{"compound": "Ge-Ce co-doped m-Hf₀.₅Zr₀.₅O₂ (P21/c), 6.25 cat% Ge and 6.25 cat% Ce", "system": "fully relaxed, single Hf₁₄Zr₁₄Ge₂Ce₂O₆₄ SQS", "method": "LDA", "remark": "not checked against measurements", "mean high-frequency relative permittivity": 5.25}
{"compound": "Si-Sn co-doped m-ZrO₂ (P21/c), 3.12 cat% Si and 3.12 cat% Sn", "system": "fully relaxed, single Zr₃₀SiSnO₆₄ SQS", "method": "HSE06", "remark": "not checked against measurements", "mean high-frequency relative permittivity": 4.45}